First-principles data

crystal  space group  theory  result  experiment
α-titanium  -  DFT-PBEsol  crystallographic density D$_{x}$ 4.778 g/cm3; average nearest-neighbor distance 2.838 Å; lattice parameter along the a axis 2.893 Å; lattice parameter c 4.589 Å; ⟨d⟩ from the Ti site to its 12 NNs 2.866 Å  density 4.5 g/cm³ (α, hexagonal), a = 2.95, c = 4.683 Å (293 K)
Be1 S2 Sn1  P3m1  DFT-PBEsol  crystallographic density D$_{x}$ 3.682 g/cm3; average nearest-neighbor distance 2.267 Å; lattice parameter along the a axis 3.529 Å; lattice parameter c 8.021 Å; ⟨d⟩ from the Sn site to its 4 NNs 2.812 Å  -